Computed values

Crystal & Symmetry & Case & Theory & Remark & Result \\
\hline
InGa$_2$BPN$_3$ & Cm, #8 & - & r2SCAN & - & theoretical energy gap 0.16 eV \\
Hf$_3$ZrC$_2$N$_2$ & P4mm, #99 & lattice parameters set to Hf$_3$TiC$_2$N$_2$ values & r2SCAN & - & density of electronic states g(E) within roughly 0.2 eV on either side of the Fermi level 0.183 states/eV per atom \\
IrNiCuAl$_3$ & P4mm, #99 & - & r2SCAN & without LO-TO splitting & maximum zone-center phonon frequency (no LO-TO splitting) 408 cm-1 \\
Y$_2$ScAg$_3$ & P4/mmm, #123 & - & r2SCAN+SOC & - & cell volume per atom 22.5 A^3/atom \\
Ge$_5$C & Imm2, #44 & - & revTPSS & doubtful: it includes the strain energy of another functional's geometry & heat of formation 0.29 eV per atom \\
Hg$_2$ZnSe$_3$ & P3m1, #156 & P = 8 GPa & Stillinger-Weber (force field) & - & cell volume per atom 23.3 A^3/atom \\
TaCuAl & P$\bar{6}$2m, #189 & - & MS1 & - & cell volume per atom 14.6 A^3/atom \\
K2PbTiTe4 & P2/m & - & SevenNet-0 (machine-learned potential) & without LO-TO splitting & maximum zone-center phonon frequency (no LO-TO splitting) 158 cm-1 \\